crystal; symmetry; case; theory; remark; result
amorphous In-Ga-Zn-O (In:Ga:Zn = 1:1:4); -; nearest metal to an H on metal at an O vacancy holding two H (charge 0); LAK ΔSCF on r2SCAN geometries; "not checked against measurements; a learned potential made the glass; some sites include a lasting rearrangement of the glass"; "average Zn 2p binding energy shift for 5 sites occupied by Zn, with respect to the Zn average in the defect-free film 0.18 eV; Zn 2p CLS (min. of 5 Zn sites, site BE minus average Zn BE in the defect-free film) -0.22 eV; Zn 2p binding energy minus its mean over Zn atoms in the defect-free film, highest of 5 sites where the atom in question is Zn 0.46 eV; 1σ width of the Zn 2p core-level shift (CLS) distribution for the 5 sites where that species is Zn 0.29 eV"
the Σ3 (441)/(225)[1-10] asymmetric tilt grain boundary in CsCl-type RuAl; -; -; LAK + Landauer transport; the same calculation in r2SCAN missed its lab check on pure metals' clean boundaries; "specific resistance 1.58 fΩ m²; mean electron reflection probability for incidence from the (441) grain 68.3 %; mean electron reflection probability for incidence from the (225) grain 67.9 %; specific Landauer conductance (per unit area) 0.4319 ×10¹⁵ S/m²"
amorphous oxide of In and Zn in the atomic ratio 1:5; -; "Zn atom (bonded to 4 O; 3.23 Å from the defect) at interstitial H (charge -1; as H on metal; nearest metals Zn at 1.6 Å, In at 2.1 Å, Zn at 2.6 Å, Zn at 3.2 Å and Zn at 3.2 Å)"; DFT (r2SCAN); "not checked against measurements; a learned potential made the glass; usually not the lowest form at this charge; without the cell's charged background, about 0.2 eV higher per unit of positive charge; with the core hole its sign may differ"; "initial-state Zn 1s core-level binding energy shift relative to the Zn average in the defect-free film 0.25 eV; defect-induced initial-state shift in the Zn 1s binding energy of the same atom -0.02 eV"
amorphous oxide of In and Zn in the atomic ratio 1:3; -; "In atom (bonded to 5 O; 2.54 Å from the defect) at an O vacancy holding two H (charge +2; as one H on metal and a hydroxyl; the missing O was bonded to 3 In and 1 Zn; nearest metals Zn at 2.1 Å, In at 2.1 Å, In at 2.2 Å, In at 2.7 Å and Zn at 2.8 Å)"; HSE06 on r2SCAN geometries; "such values missed their lab check, which had only other elements; a learned potential made the glass"; ¹¹⁵In C_Q 150 MHz
water attack on cluster-modeled SiO2 (Si(OH)3-OSi(OH)3) with Si-O bond rupture in aqueous solution; -; 3 further explicit waters, in pure water, associative path; PBE0-D3(BJ)/SMD//B3LYP-D4; "this method missed its lab check; in ωB97M-V/SMD it lies below a neighboring minimum, so is no barrier from that side"; "Gibbs energy change at 25 °C on going from the separated reactants to transition state 1 (Si-O formation accompanied by 2 H transfers) 65.7 kJ mol⁻¹; ΔG‡ of the second TS (Si–O scission with H transfer, 25 °C) measured from the separated reactants 72.1 kJ mol⁻¹"
gas-phase dissociative ionization e⁻ + Mo(PMe3) → Mo⁺ + PMe3 + 2 e⁻; -; -; PBE0-D3(BJ)//ωB97X-D3(BJ); "not checked against measurements; a ground state's spin is unsure"; E_th (thermochemical, 0 K) 7.70 eV
gas-phase dissociative electron attachment e⁻ + ZnH(NEt2) → ZnH⁻ + NEt2; -; -; PBE0-D3(BJ)//ωB97X-D3(BJ); not checked against measurements; E_th (thermochemical, 0 K) 2.13 eV
wurtzite-structure AlN with 6.25% of its cation sites occupied by B; -; stress-free, one quasi-random Al45B3N48 cell, single domain; r2SCAN+rVV10; this method missed its lab check; "piezoelectric modulus d33 4.7 pm/V; piezoelectric modulus d31 -1.9 pm/V; piezoelectric modulus d15 -2.0 pm/V; d33,f with in-plane substrate clamping, along c 3.61 pm/V"
ZrO2, tetragonal, S.G. P42/nmc, cation sites 12.5% Gd and 12.5% Ta; -; stress-free, one quasi-random Zr24Gd4Ta4O64 cell; hybrid DFT (HSE06); not checked against measurements; "smallest pseudocubic lattice constant 5.118 angstrom; middle pseudocubic lattice parameter 5.131 angstrom; longest pseudocubic lattice constant 5.210 angstrom"
the gas-phase dissociative ionization e⁻ + PHF2 → PF2 + H⁺ + 2 e⁻; -; -; PBE0-D3(BJ)//ωB97X-D3(BJ); not checked against measurements; E_th (thermochemical, 0 K) 16.63 eV
SiCl(CH3)3 + SiH3N(CH3)2 → SiCl(CH3)2(N(CH3)2) + SiH3CH3 ligand-transfer reaction in the gas phase; -; -; PBE0-D3(BJ)//ωB97X-D3(BJ); not checked against measurements; ΔH_r(T = 298 K) -15.1 kJ mol⁻¹
low-k organosilicate glass (SiCOH) with a 1:3 CH3:Si ratio (Si30C10O55H30 supercell); -; reaction Si-CH3 + NH3 → Si-NH2 + CH4 of one molecule with one Si-CH3 bond, at one 1.83 Å bond picked for a low transition state, with the attacked Si bonded to 3 O and 1 C, and the leaving C to 3 H and 1 Si at angles of 110°, 111° and 112° to the bond, with the molecule beside it, before it reacts; r2SCAN+rVV10; the glass is a bond-switching model; "internuclear distance r between the attacked silicon and the leaving carbon 1.88 angstrom; distance between the attacked Si and the N of the molecule 2.04 angstrom; r(N_mol···H_transferred) 1.02 angstrom; distance d(C–H) between the leaving and transferred atoms 2.69 angstrom"
δ-ZnCl2(100); -; reaction Zn* + Cl* + HNMe2(g) → Zn(NMe2)* + HCl(g) at a top Zn atom (originally bonded to 4 Cl), 1.82 nm² cell; ωB97M-V//r2SCAN+rVV10; not checked against measurements; ligand uptake energy (negative = exothermic) 0.60 eV
gas-phase reaction Fe(C6H6)(dmbd) → Fe(C6H6) + dmbd; -; dmbd: 2,3-dimethylbutadiene; a collision-limit estimate on PBE0-D3(BJ); "not checked against measurements; the functionals disagree widely"; "upper-bound log10 k(p→∞) at 200 °C, with k in s⁻¹ -3.5; upper-bound log10 k(p→∞) at 300 °C, with k in s⁻¹ 0.5; upper-bound log10 k(p→∞) at 400 °C, with k in s⁻¹ 3.4"
hexagonal TiB2; P6/mmm, No. 191; Al diffusion by exchange with a vacancy, on Ti's site, paired with a vacancy of Ti; RPBE on r2SCAN geometries; "not checked against measurements; may not be converged with the cell's size"; solute–vacancy binding energy (positive = attractive) 0.07 eV
amorphous SiO2 with 4.1 OH/nm²; -; "reaction Ru(PhEt)(Et-chd) → Ru(PhEt)* + Et-chd (Ru(PhEt)(Et-chd) = (1-ethyl-1,4-cyclohexadiene)(ethylbenzene)ruthenium) at a full inhibitor layer of acetic acid (bound by AcOH + OH* → C2H3O2* + H2O; 3.4 per nm²), less one molecule per cell,, 1.45 nm² cell"; r2SCAN+rVV10; "not checked against measurements; from a constrained structure, not a true saddle; one patch of a glass that a learned potential made; the constraint may raise the top; the slab has a lower form; the true top may be higher"; "TS energy relative to separated reactants 1.77 eV; ΔE_TS, inhibited minus uninhibited surface, each at its best site 1.47 eV"
diamond-cubic Ge; Fd-3m; Ti on Ge's site, net spin 0 μB at charge 0 and 1 μB at charge -1; DFT (r2SCAN); such energies were too low in their lab check; "vertical luminescence energy for conduction-band electron capture, initial defect charge 0 0.06 eV; E_abs for electron photoemission to the conduction band from q = -1 (vertical) 0.11 eV; vertical photoluminescence energy for hole capture at charge -1 0.34 eV; vertical photoionization energy for hole emission from charge state 0 0.39 eV"
gas-phase reaction Al(N(CH3)2)2(EtCp) → Al(cyclo[C(CHCH3)CHCHCHCH])(N(CH3)2) + HN(CH3)2; -; -; RPBE//PBE0-D3(BJ); "the same calculation in ωB97M-V missed its lab check on main-group barriers; the saddle lies below the separated products"; activation enthalpy at 298 K (one step) 124.3 kJ mol⁻¹
SiCl3CH2CHCH2* → CH2CHCH2* + SiCl3* on Si-terminated PtSi(011) (b < a < c); -; -; harmonic transition-state theory on RPBE//rev-vdW-DF2; a lower path, on which other bonds change too, may exist; "200 °C forward rate constant, log10(k/s⁻¹) -3.7; 300 °C forward rate constant, log10(k/s⁻¹) -0.7; 400 °C forward rate constant, log10(k/s⁻¹) 1.4; base-10 logarithm of the per-site reverse rate constant in s⁻¹ at 300 °C and unit coverages -3.8; log₁₀ of the surface reaction probability per collision from the gas phase at 300 °C -14.1"
substitutional N at the O site in low-density amorphous InGaZnO4 (ρ = 5.24 g/cm³); -; at an O site originally bonded to Ga at 1.86 Å, Ga at 1.90 Å, Zn at 2.03 Å, Zn at 2.27 Å, Fermi level at the conduction band minimum, against ½N2 and ½O2; HISS; "a learned potential made the glass; not checked against measurements, and a related check on crystals missed; one site in one model"; energy of formation for charge state -1 3.13 eV
gaseous BCl(OH)2; -; name: chlorodihydroxyborane; ωB97X-D3(BJ); -; "internuclear separation R(B–Cl) 1.792 angstrom; center-to-ligand B-O separation 1.354 angstrom; bond angle ∠(Cl–B–O) 120 degrees; oxygen–boron–oxygen angle 119 degrees"
AlH(N(CH3)3)* decomposition to AlH* and N(CH3)3* over Rh(111); -; -; r2SCAN+rVV10//rev-vdW-DF2; "the same calculation in rev-vdW-DF2 missed its lab check; the slab's lower magnetic state isn't used"; activation barrier relative to the adsorbed reactant 1.40 eV
amorphous oxide of In and Zn in the atomic ratio 1:1; -; "Zn atom (bonded to 4 O; 3.97 Å from the defect) at interstitial H (charge +1; as a hydroxyl; nearest metals Zn at 2.4 Å, Zn at 2.6 Å, In at 2.6 Å, In at 2.8 Å and In at 3.0 Å)"; HSE06 on r2SCAN geometries; "such values missed their lab check; a learned potential made the glass"; ⁶⁷Zn quadrupolar coupling constant C_Q 16.9 MHz
Cu-doped Σ13 (510)[001] symmetric tilt grain boundary of bcc Mo; -; 1.32 solute atoms per nm²; DFT (PBEsol); the same calculation in r2SCAN missed its lab check; E_seg at the most stable site (reference: most stable site in bulk Mo, negative = bound) -0.93 eV
Ti(NH2)I3 adsorbed on N/Ti-terminated TiN(100); -; -; optB88-vdW//rev-vdW-DF2; the same calculation in rev-vdW-DF2 missed its lab check; reaction energy to form it from solid titanium and gaseous HI, NH3 and H2 -8.21 eV
AlMeCl2 adsorbed on bare Cu(111); -; coverage 1.14 per nm², intact; r2SCAN+rVV10; -; "shortest adsorbate–surface Al–Cu distance 2.48 angstrom; shortest adsorbate–surface Cl–Cu distance 2.46 angstrom; largest Al-Cl bond length change, adsorbed minus free molecule 0.146 angstrom; largest Al-C bond length change, adsorbed minus free molecule 0.022 angstrom; largest C-H bond length change, adsorbed minus free molecule 0.002 angstrom"
complex of a Ga vacancy and added H near the a-Al2O3/a-InGa3Zn2O8 heterointerface; -; 2.2 Å into the amorphous InGa3Zn2O8 from interface 1; DFT (r2SCAN); "one site in one model; this method missed its lab check"; "O–H interatomic distance, q = 0 0.987 angstrom; harmonic ν(O-H) at charge state 0 3309 cm^-1; anharmonic O–H stretching frequency, charge state 0 3009 cm^-1; harmonic ν(O-D) at q = 0 2409 cm^-1; anharmonic O-D stretch wavenumber at charge state 0 2252 cm^-1"
amorphous In-Ga-Zn-O (In:Ga:Zn = 2:1:1); -; O atom (bonded to 1 In, 1 Ga and 1 Zn at 1.84 to 2.12 Å) (the lower in coupling of 2 such), defect-free, quenched sample 5; r2SCAN with semicore states; "such values missed their lab check; a learned potential made the glass"; oxygen-17 quadrupolar coupling C_Q 4.86 MHz
intermediate complex in the ligand exchange Ga(CH3)3 + AlCl3 → Ga(CH3)2Cl + Al(CH3)Cl2 in the gas phase; -; singlet, with both the old and the new bonds; ωB97X-D3(BJ); -; "aluminum–carbon distance for the bond that the reaction forms 2.05 angstrom; Mayer bond order of the Al–C bond formed in the reaction 0.75"
AlH2Cl adsorbed on the Al/Ir termination of IrAl(110); -; -; detailed balance with unit sticking on optB88-vdW//rev-vdW-DF2; "the same calculation in rev-vdW-DF2 missed its lab check on binding energies; a bond is so stretched that an adsorbate may be little more than its pieces"; "log10(k_des/s⁻¹) at 200 °C -18.8; log10(k_des/s⁻¹) at 300 °C -12.7; log10(k_des/s⁻¹) at 400 °C -8.4"
hydrated C6H5O⁻ ion in solution; -; "singlet; ligand, in any protonation state: phenolate"; ωB97M-V/SMD//B3LYP-D4 with no outer waters; -; "E(HOMO) -7.288 eV; LUMO energy (may be a diffuse state) 1.332 eV; continuum-model energy of solvation -264.6 kJ mol⁻¹; electric dipole moment with respect to the center of mass 8.32 D"
Ru(0001) with 6.0 Cl/nm² on the terrace; -; etch step *RuCl + *Cl → RuCl2(g) (the Ru is an adatom, and takes Cl from the terrace), 1.01 nm² cell; RPBE//r2SCAN+rVV10; "not checked against measurements; its electronic state is in doubt"; "reaction energy with the adsorbed products as the final state 0.07 eV; ΔE_r to the lowest-energy adsorbed product found -0.25 eV"